DFT results

According to r²SCAN, Cu2 F7 Li3 in Cmc2₁ has an electron effective mass me* along the b direction of 13 m_0 and an electron effective mass along the c axis of 16 m_0. According to r²SCAN, Ag1 F6 Pd1 Pt1 in P4₂nm has an effective mass of electrons in the (001) plane of 1.3 m_0 and an electron effective mass along the c axis of 3.5 m_0. At the r2SCAN+rVV10 level, As1 Au1 Te1 in Pca2₁ shows an electron effective mass along the c axis of 0.22 m_0, an electron effective mass me* along the b direction of 0.29 m_0 and an effective mass of electrons along the crystallographic a axis of 0.35 m_0. At the r2SCAN+rVV10 level, P in P2/m shows an electron effective mass at 5° from [10−1] of 0.056 m_0, an electron effective mass at 8° from [101] of 0.18 m_0 and an electron effective mass me* along the b direction of 1.2 m_0. In the lab, P (black phosphorus, Cmce) shows an electron mass of 0.362 m_e (single crystal, cyclotron mass, field perpendicular to ab plane, 1.3-3.2 meV, cyclotron resonance). According to r2SCAN+U+rVV10, Cl9 In1 K3 V2 in P-3m1 has an effective mass of electrons in the (001) plane of 5.1 m_0 and an electron effective mass along the c axis of 3.5 m_0. According to r2SCAN+rVV10, P1 Rb1 Se6 in Pca2₁ has an electron effective mass me* along the b direction of 2.2 m_0, an effective mass of electrons along the crystallographic a axis of 3.2 m_0 and an electron effective mass along the c axis of 3.8 m_0. According to r²SCAN, Fe3 Si2 Ti1 in P-3m1 has an effective mass of electrons in the (001) plane of 2.0 m_0 and an electron effective mass along the c axis of 4.2 m_0. According to r2SCAN+rVV10, Ba6 Br3 N2 Rh1 in C2/m has an electron effective mass at 5° from [101] of 0.85 m_0, an electron effective mass at 12° from [10−1] of 2.7 m_0 and an electron effective mass me* along the b direction of 7.3 m_0.